r²SCAN gives the (130) surface of Ca3Bi2O (space group Cmcm) (remark: on (130), next to Ca and O) a barrier to splitting adsorbed H2 in r2SCAN of 0.67 eV, a barrier to splitting gaseous H2 in r2SCAN of 0.579 eV, an energy of H2's fragments side by side in r2SCAN of 0.23 eV and a transition-state energy for splitting H2 in r2SCAN of 0.58 eV.
r²SCAN predicts that a (110)-oriented surface of Sc4ZrN5 (space group No. 139) (remark: on (110), next to N and Zr) has a barrier to splitting adsorbed H2 in r2SCAN of 0.53 eV, a barrier to splitting gaseous H2 in r2SCAN of 0.398 eV, an energy of H2's fragments side by side in r2SCAN of 0.01 eV and a transition-state energy for splitting H2 in r2SCAN of 0.40 eV.
r²SCAN predicts that a (001)-oriented surface of Sc3Mg4Al (space group No. 71) (remark: on the ScMg side of (001), next to Sc) has a barrier to splitting adsorbed H2 in r2SCAN of 0.07 eV and a transition-state energy for splitting H2 in r2SCAN of -0.28 eV.
r²SCAN gives a (110)-oriented surface of Hf5Si4 (space group No. 92) (remark: on (110), next to Hf) a barrier to splitting adsorbed H2 in r2SCAN of 0.14 eV and a transition-state energy for splitting H2 in r2SCAN of -0.22 eV.